Computed values

At the DFT (PBEsol) level, As2 Ga2 In1 Sb1(11-20) [P3m1] (6.3 Å thick film) shows a CBM depth below vacuum of 4.70 eV. According to DFT (PBE), F4 Mg1 Zn1(100) [P-42<sub>1</sub>m] (4.7 Å thick film) has a CBM depth below vacuum of 4.15 eV. At the PBE+D3(BJ) level, a 2D sheet of I1 Li1 O4 [I4<sub>1</sub>/a] (2L) shows a CBM depth below vacuum of 6.41 eV. At the DFT (PBEsol) level, Al1 N4 Sc3(010) [C2/m] (4.6 Å thick film) shows a CBM depth below vacuum of 3.28 eV. According to PBE+D3(BJ), a sheet of Sn2S3Se [Pm] (1 layer) (remark: doubtful) has a CBM depth below vacuum of 5.15 eV. According to DFT (PBEsol), the (11-20) surface of Al2PAs [P3m1] (3.9 Å film) has a CBM depth below vacuum of 3.81 eV. At the DFT (LDA) level, a N-on-O substitution (N<sub>O</sub>) in a sheet of thallium(I) oxide (Tl<sub>2</sub>O) (1 in every 12 substituted) shows a CBM depth below vacuum of 4.57 eV. According to rev-vdW-DF2, a 2D sheet of Ge1 Sb2 Se4 [R3m] (1L) (remark: doubtful) has a CBM depth below vacuum of 4.97 eV.